Simulation summary

DFT (r2SCAN) run on Fe₃Co₄PtNi₄ intermetallic (space group Pmm2) finished: density of states within about 0.4 eV of the Fermi level = 0.627 states/eV per atom, spin polarisation near the Fermi level = -55.17 %, largest spin moment on one atom = 3.073 μB
vdW-DF-cx run on IrCo₆ intermetallic (space group Cmcm) finished: density of states within about 0.4 eV of the Fermi level = 1.383 states/eV per atom, spin polarisation near the Fermi level = -35.13 %, largest spin moment on one atom = 1.664 μB
DFT (PBEsol) run on niobium tungsten molybdenum oxide Nb₂WMoO₈ (space group Pmmm) finished: density of states within about 0.4 eV of the Fermi level = 0.465 states/eV per atom
DFT (PBEsol) run on ordered Ta₀.₅Nb₀.₅P (space group P3m1) finished: density of states within about 0.4 eV of the Fermi level = 0.549 states/eV per atom